DFT results

In<sub>2</sub>Rh<sub>2</sub>O<sub>7</sub>(111) (No. 227), slab: large | r²SCAN | r²SCAN ΔE<sub>ads</sub>(O) 2.14 eV | r2SCAN E<sub>ad</sub>(OOH) 3.13 eV | r²SCAN adsorption energy difference ΔE_O − ΔE_OOH -0.99 eV